crystal  symmetry  system  theory  ionization potential [eV]
HfZrO$_{4}$ (110) surface  I4$_{1}$/a, tetragonal  t$_{film}$ = 7.1 Å  GGA-PBE  5.70
monoclinic NaOH  P21/m  (010) surface, 10.1 Å film  AM05  3.88
YAgTe$_{2}$ (100) surface  P-42$_{1}$m, tetragonal  t$_{film}$ = 6.9 Å  r²SCAN  5.61
WSiC$_{2}$ (11-20) surface  R3m, rhombohedral  t$_{film}$ = 6.2 Å  r²SCAN  4.74